## reaction TaH(NH3)Cp2* → TaH(NH2)Cp2* + H* on N-terminated ε-TaN(10-11)
rev-vdW-DF2 results
d(N–H) at the transition state for the bond being cleaved: 1.50 Å
imaginary frequency of the transition state (magnitude, rigid slab): 1280 cm⁻¹
net charge on the adsorbate at the saddle point (Bader partitioning): -1.31 e
zero-point energy contribution to the forward activation barrier: -0.21 eV

## splitting of chemisorbed CHCHNH into adsorbed CHCHN and a hydrogen adatom on Al-terminated Ni2Al3(10-11)
rev-vdW-DF2 results
d(N–H) at the transition state for the bond being cleaved: 1.48 Å
imaginary frequency of the transition state (magnitude, rigid slab): 1552 cm⁻¹
net charge on the adsorbate at the saddle point (Bader partitioning): -2.42 e
zero-point energy contribution to the forward activation barrier: -0.24 eV

## N2H4(ads) → NH2NH(ads) + H(ads) on acetylacetonate-covered Ir(111) (3.1 ligands/nm²), 1.61 nm² cell, acac: acetylacetonate
rev-vdW-DF2 results
remark: the layer has a lower arrangement that the search missed; the barrier may be too high, as the path starts above the reactants' lowest state; the search may have missed a lower arrangement of the layer
d(N–H) at the transition state for the bond being cleaved: 1.40 Å
imaginary frequency of the transition state (magnitude, rigid slab): 1208 cm⁻¹
net charge on the adsorbate at the saddle point (Bader partitioning): 0.06 e
zero-point energy contribution to the forward activation barrier: -0.23 eV

## reaction NH3* + Br* → NH2* + HBr* on Al-terminated D023-ZrAl3(110)
rev-vdW-DF2 results
d(N–H) at the transition state for the bond being cleaved: 1.69 Å
H···Br distance in the TS geometry (bond making): 1.55 Å
imaginary frequency of the transition state (magnitude, rigid slab): 351 cm⁻¹
net charge on the adsorbate at the saddle point (Bader partitioning): -0.85 e
zero-point energy contribution to the forward activation barrier: -0.16 eV

## the reaction NH3* → NH2* + H* on Ru(10-15) precovered with 1.8 acac per nm², 1.69 nm² cell, acac: acetylacetonate
rev-vdW-DF2 results
d(N–H) at the transition state for the bond being cleaved: 1.37 Å
imaginary frequency of the transition state (magnitude, rigid slab): 1202 cm⁻¹
net charge on the adsorbate at the saddle point (Bader partitioning): -0.09 e
zero-point energy contribution to the forward activation barrier: -0.18 eV

## bond cleavage in Mo(NH3)(PF3)4* yielding Mo(NH2)(PF3)4* and H* on the Mo/N-terminated (001) facet of β-phase Mo2N
rev-vdW-DF2 results
d(N–H) at the transition state for the bond being cleaved: 1.32 Å
imaginary frequency of the transition state (magnitude, rigid slab): 1108 cm⁻¹
net charge on the adsorbate at the saddle point (Bader partitioning): -1.07 e
zero-point energy contribution to the forward activation barrier: -0.18 eV

## *N2H4 → *NH2NH + *H on NH*-precovered Mo(321), 12.6 NH* nm⁻², lateral cell area: 1.11 nm²
rev-vdW-DF2 results
d(N–H) at the transition state for the bond being cleaved: 1.31 Å
imaginary frequency of the transition state (magnitude, rigid slab): 1170 cm⁻¹
net charge on the adsorbate at the saddle point (Bader partitioning): -0.26 e
zero-point energy contribution to the forward activation barrier: -0.11 eV